clean W(110), reaction Mo(CO)6 → Mo(CO)5* + CO* at a full inhibitor layer of butyltrihydroxysilane (bound by Si(nBu)(OH)3 → SiC4H11O3* + ½ H2; 5.4 per nm²), surface cell area 1.48 nm², p = 10 Pa; transition-state theory on r2SCAN+rVV10 (remark: not checked against measurements; a structure isn't fully relaxed; from a constrained structure, not a true saddle; the final products' energy is unknown; the inhibitors move aside, over an unknown barrier; with estimated vibrations); lg(r_net / s⁻¹) per site, competing pathways excluded, T = 150 °C -93.1; lg(r_net / s⁻¹) per site, competing pathways excluded, T = 250 °C -75.8; lg(r_net / s⁻¹) per site, competing pathways excluded, T = 350 °C -64.0
gaseous InCl3(PH3), name: trichloro(phosphine)indium; ωB97X-D3(BJ); Hirshfeld charge of the indium atom 0.50 e; charge on each chlorine atom by Hirshfeld partitioning -0.28 e; phosphine Hirshfeld charge 0.33 e
amorphous InGaZnO4 with a low mass density of 5.24 g cm⁻³, O atom (bonded to 2 In and 2 Zn; 3.00 Å from the defect) at interstitial H (charge -1; as H on metal; nearest metals Zn at 1.6 Å, Zn at 2.6 Å, Ga at 2.7 Å, Zn at 3.1 Å and In at 3.1 Å); DFT (r2SCAN) (remark: not checked against measurements; a learned potential made the glass; usually not the lowest form at this charge; without the cell's charged background, about 0.2 eV higher per unit of positive charge; with the core hole its sign may differ); O 1s BE shift (initial state only) vs. mean O BE of the defect-free film -0.12 eV; initial-state O 1s core-level shift (CLS) from the same atom's binding energy in the pristine structure -0.30 eV
β-Si3N4(0001) slab carrying 6.0 OH and 6.0 NH surface groups per nm², reaction O-H* + HfCp2Cl2 → O-Hf(C5H5)2Cl* + HCl (HfCp2Cl2 = dichlorobis(cyclopentadienyl)hafnium), surface cell area 1.50 nm²; r2SCAN+rVV10 (remark: the saddle may be that of another motion; the slab has a lower form); dTS(H–Cl) of the bond formed in the reaction 1.29 Å; dTS(Hf–O) of the bond formed in the reaction 2.05 Å; dTS(O–H) of the bond cleaved in the reaction 2.32 Å; dTS(Hf–Cl) of the bond cleaved in the reaction 3.85 Å; lower bound for the imaginary normal-mode frequency of the first-order saddle point 231 cm⁻¹; zero-point energy of the transition state less that of the separated reactants -0.08 eV
isolated neutral He–Ta atom pair, lowest-energy state found, separate α and β spatial orbitals; scalar-relativistic r2SCAN; spin-squared expectation value ⟨S²⟩ at 0.35 Å 8.76; spin-squared expectation value ⟨S²⟩ at 0.4 Å 8.75; spin-squared expectation value ⟨S²⟩ at 0.45 Å 3.77; spin-squared expectation value ⟨S²⟩ at 0.5 Å 3.77; spin-squared expectation value ⟨S²⟩ at 0.6 Å 3.77; spin-squared expectation value ⟨S²⟩ at 0.7 Å 3.77
gas-phase dissociation TiMe3⁻ → TiMe2 + CH3⁻; ωB97M-V//ωB97X-D3(BJ) (remark: not checked against measurements; a ground state's spin is unsure); dissociation energy (T = 0 K) 3.19 eV
ZrO2 [Pca21], point defect Ti_i; G0W0 from r2SCAN + r2SCAN relaxation energies (remark: a lower state may be missing; less sure for a partly filled d or f shell; the host's gap may be too narrow; not converged with the cell's size; not checked against measurements); E(4+/3+) - E_VBM 2.79 eV
ZrHfO4 [Pc], point defect Mn_Hf, ordered alloy, lowest-energy configuration for each charge state; DD-r2SCAN (remark: the supercell may bias an open shell's anisotropy; not checked against measurements); algebraically smallest eigenvalue of Pij, the elastic dipole tensor, in the 0 charge state (positive if the crystal expands) -11.3 eV; P2 (q = 0), elastic dipole tensor eigenvalue with P1 ≤ P2 ≤ P3 (positive for expansion) -5.7 eV; highest principal component of the elastic dipole tensor, P_max (charge state 0, positive for expansion of the host) 2.6 eV
InAs [F-43m], perfect 0° (screw) dislocation, Burgers vector 1/2⟨110⟩, line along ⟨110⟩, core structure: shuffle set, in the middle of a six-membered ring, dipole array with cores 21 Å apart; DFT (r2SCAN) (remark: the same calculation in HSE06 missed its lab check; the cell has little or no gap, so it may not be converged); E_HOMO − E_VBM(bulk), with bulk Eg = 0.08 eV 0.09 eV; LUMO energy above the bulk valence-band edge, with a bulk bandgap of 0.08 eV 0.19 eV
M-phase (P21/c) HfO2 (100) film with 6 layers of metal ions and vacuum on both sides, 1 O replaced by 2 F apiece on each surface per 27 Å² cell; r2SCAN+rVV10 (remark: not checked against measurements; the k-mesh can miss a band edge); bulk-referenced electron affinity (average of the two surfaces) 4.55 eV
bare Mo(110), inhibitor layer of ethanol (bound by EtOH → C2H5O* + ½ H2), 1.54 nm² cell; RPBE//r2SCAN+rVV10 (remark: r2SCAN+rVV10 missed its lab check on layers' densities and losses); differential reaction energy per molecule between coverages of 5.2 and 5.9 nm⁻² 0.92 eV; differential reaction energy per molecule between coverages of 5.9 and 6.5 nm⁻² 1.12 eV
gaseous ClO3F, name: fluorotrioxochlorine; ωB97X-D3(BJ); Hirshfeld charge of the chlorine atom 0.67 e; charge on each oxygen atom by Hirshfeld partitioning -0.20 e; Hirshfeld charge of the fluorine atom -0.08 e
ZrO2:Y,Gd (P21/c monoclinic), Y on 6.25% and Gd on 6.25% of cation sites, compensating vacancies on 3.12% of O sites, zero pressure, one Zr28Y2Gd2O62 SQS; r2SCAN+rVV10 (remark: not checked against measurements); shortest lattice parameter of the pseudocubic cell 5.180 Å; pseudocubic lattice parameter bpc, with apc ≤ bpc ≤ cpc 5.243 Å; longest pseudocubic lattice constant 5.332 Å
clean Cu(111), inhibitor layer of pivalic acid (bound by tBuCOOH → C5H9O2* + ½ H2), surface cell area 1.48 nm²; optB88-vdW//r2SCAN+rVV10 (remark: r2SCAN+rVV10 missed its lab check on layers' densities and losses); saturation uptake per unit area, until sites run out or further molecules gain over 0.6 eV less than the first 3.4 molecules per nm²
the reaction RhCl(CO)2* → RhCl(CO)* + CO* on Rh(111) precovered with 23.8 B per nm², 1.01 nm² cell; rev-vdW-DF2 (remark: this method missed its lab check on clean surfaces' barriers; the layer has a lower arrangement that the search missed; the barrier may be too high, as the path starts above the reactants' lowest state; the surface itself rearranges; the layer rearranges into a lower form than its reference); transition-state energy referenced to the vapor-phase reactant -3.28 eV; change in transition-state energy from the clean surface, with both energies relative to the gas 0.01 eV
ScCp3 adsorbed on α-cristobalite SiO2(101) with 4.9 single silanols per nm², non-dissociative adsorption, θ = 0.61 nm⁻²; r2SCAN+rVV10 (remark: partly dissociated, with a bond stretched by over 18%); Q_Bader(adsorbate), net 0.04 e; vacuum level shift ΔE_vac due to adsorption 0.03 eV